First-principles data

We ran WC on MgZrPdZn (F-43m) and found that its density of states within about 0.2 eV of the Fermi level is 0.510 states/eV per atom and its mean Fermi velocity is 3.880 10⁵ m/s.
When the V5Mo(100) surface (Cmmm) (8.5 Å film) is calculated with r2SCAN-L, the density of states within about 0.2 eV of the Fermi level is 1.438 states/eV per atom.
When the La2NiCuGe2(11-20) surface (P-6m2) (8.3 Å film) is calculated with GGA-PBEsol, the density of states within about 0.2 eV of the Fermi level is 0.900 states/eV per atom.
When Hf3TaFe4 (P4/mmm) is calculated with r2SCAN+rVV10, the density of states within about 0.2 eV of the Fermi level is 0.446 states/eV per atom, the spin polarisation near the Fermi level is 53.40 % and the largest spin moment on one atom is 1.266 μB.
We ran r²SCAN on the Ti5Sb3(101) surface (I4/mcm) (4.8 Å film) and found that its density of states within about 0.2 eV of the Fermi level is 1.035 states/eV per atom.
We ran WC on the RhPt3(100) surface (I4/mmm) (5.8 Å film) (remark: doubtful) and found that its density of states within about 0.2 eV of the Fermi level is 1.966 states/eV per atom.
We ran r²SCAN on the (100) surface of CrP (I41md) (9.0 Å film) and found that its density of states within about 0.2 eV of the Fermi level is 0.578 states/eV per atom, its spin polarisation near the Fermi level is 20.59 % and its largest spin moment on one atom is 3.405 μB.
When a (110) film of Pd2Au8Ag (about 8 Å thick (on the ordered crystal's own axes), with Cu for the outermost Au) is calculated with r²SCAN, the density of states within about 0.2 eV of the Fermi level is 0.302 states/eV per atom.
We ran DFT-LDA on the HfPd4Zn5(110) surface (P4/mmm) (8.7 Å film) and found that its density of states within about 0.2 eV of the Fermi level is 0.491 states/eV per atom.
When the YWO4(010) surface (Cmmm) (3.4 Å film) is calculated with GGA-PBEsol, the density of states within about 0.2 eV of the Fermi level is 0.579 states/eV per atom.
When the (001) surface of Y3Fe4Ga4 (I-43m) (3.6 Å film) is calculated with r²SCAN, the density of states within about 0.2 eV of the Fermi level is 0.838 states/eV per atom, the spin polarisation near the Fermi level is 1.52 % and the largest spin moment on one atom is 2.594 μB.
We ran vdW-DF3-opt1 on a (11-20) film of MgZnIn (about 9 Å thick) (remark: doubtful) and found that its density of states within about 0.2 eV of the Fermi level is 0.489 states/eV per atom.